Simulation summary

LDA run on a bilayer of α-In2Se3 (fourfold side up) on α-In2Se3 (fourfold side down) midway between AbBcA BaCcB and AbBcA CbAaC stacking, under a vertical pressure of 0.5 GPa, sites lettered from the bottom, anions in capitals (remark: not checked against measurements; a layer's own planes slip at some shifts, so it may keep its form only by symmetry) finished: energy (enthalpy) relative to AbBcA BaCcB stacking = 31.33 meV per unit cell, van der Waals gap (distance between facing atomic planes) = 2.851 Å